At the RPBE//r2SCAN+rVV10 level, the reaction Al(C2H5)2* + F* + Zn(C2H5)2(g) → Al(C2H5)3* + ZnF(C2H5)(g) at the added Al atom (originally bonded to 5 F) on alpha-AlF3 (01-12) slab with one surplus AlF3 formula unit on the surface (A = 1.92 nm² per surface cell) (remark: not checked against measurements; a state may be metastable) shows a reaction energy of the ligand's uptake of 1.78 eV.

At the rev-vdW-DF2//r2SCAN+rVV10 level, the reaction AlCl3* + pyridine(g) → AlCl3(py)* (py = pyridine) at a top Al atom (originally bonded to 3 O) on bare a-Al2O3 (A = 1.11 nm² per surface cell) (remark: not checked against measurements; a state may be metastable; one patch of a glass that a learned potential made) shows a reaction energy of the ligand's uptake of -1.14 eV.

According to r2SCAN+rVV10, the reaction InH2* + F* + H2(g) → InH3* + HF(g) at a top In atom (originally bonded to 3 O and 3 F) on fluorinated bixbyite In2O3(111) with 3.4 F/nm² (A = 1.78 nm² per surface cell) (remark: not checked against measurements; a state may be metastable) has a reaction energy of the ligand's uptake of 1.65 eV.

According to rev-vdW-DF2//r2SCAN+rVV10, the reaction Zr(NH2)2* + F* + NH3(g) → Zr(NH2)3* + HF(g) at a top Zr atom (originally bonded to 6 F) on β-ZrF4(100) surface (A = 1.54 nm² per surface cell) (remark: not checked against measurements; a state may be metastable) has a reaction energy of the ligand's uptake of 0.99 eV.

At the r2SCAN+rVV10 level, the reaction Hf(acac)3* + Cl* + Hacac(g) → Hf(acac)4* + HCl(g) at a top Hf atom (originally bonded to 4 O and 3 Cl) on chlorinated monoclinic HfO2(-111), with 9.2 Cl per nm² (1.31 nm² cell) (remark: not checked against measurements; a state may be metastable; crowded by its periodic images; includes the strain of a crowded layer; may include a rearrangement of the surface) shows a reaction energy of the ligand's uptake of 0.17 eV.

At the r2SCAN+rVV10 level, the reaction Al(hfac)2* + F* + Hhfac(g) → Al(hfac)3* + HF(g) at a top Al atom (originally bonded to 4 F and 2 O) on AlOF (amorphous) (on a reconstructed surface, cell area 1.39 nm²) (remark: not checked against measurements; a state may be metastable; crowded by its periodic images; one site of one small amorphous model) shows a reaction energy of the ligand's uptake of 1.09 eV.

According to RPBE//r2SCAN+rVV10, the reaction Zr(hfac)3* + F* + Hhfac(g) → Zr(hfac)4* + HF(g) at a top Zr atom (originally bonded to already come out onto the surface, 6.4 Å from its site, and has 6 F) on fluorinated m-ZrO2(-111) with 18.0 F/nm² (on a reconstructed surface, cell area 1.33 nm²) (remark: not checked against measurements; crowded by its periodic images; the surface has many rebuilt forms, and lower ones may exist; the surface is metastable, as it has a lower form) has a reaction energy of the ligand's uptake of 2.65 eV.

According to RPBE//r2SCAN+rVV10, the reaction Hf* + F* + SiCl4(g) → HfCl* + SiFCl3(g) at the added Hf atom (originally bonded to 6 F) on HfF4(100) + 1 HfF4 unit (A = 1.52 nm² per surface cell) (remark: not checked against measurements) has a reaction energy of the ligand's uptake of -0.13 eV.

At the r2SCAN+rVV10 level, the reaction Zr(C2H5)3* + F* + Zn(C2H5)2(g) → Zr(C2H5)4* + ZnF(C2H5)(g) at a top Zr atom (originally bonded to 6 F) on β-ZrF4(100) (1.54 nm² cell) (remark: not checked against measurements) shows a reaction energy of the ligand's uptake of 2.75 eV.

According to ωB97M-V//r2SCAN+rVV10, the reaction ScI* + F* + SiI4(g) → ScI2* + SiFI3(g) at a top Sc atom (originally bonded to 6 F) on six-coordinated surface site of ScF3(100) (A = 1.62 nm² per surface cell) (remark: not checked against measurements) has a reaction energy of the ligand's uptake of -0.48 eV.

According to rev-vdW-DF2//r2SCAN+rVV10, the reaction GaCl3* + PMe3(g) → GaCl3(PMe3)* at a top Ga atom (originally bonded to 3 O) on bare beta-Ga2O3(010) (A = 1.37 nm² per surface cell) (remark: not checked against measurements; a state may be metastable; the surface is metastable, as it has a lower form) has a reaction energy of the ligand's uptake of -1.02 eV.

According to HSE06-D3(BJ)//r2SCAN+rVV10, the reaction InI2* + F* + HI(g) → InI3* + HF(g) at a top In atom (originally bonded to 6 F) on InF3 (01-12) (A = 1.17 nm² per surface cell) (remark: not checked against measurements; a state may be metastable) has a reaction energy of the ligand's uptake of -0.01 eV.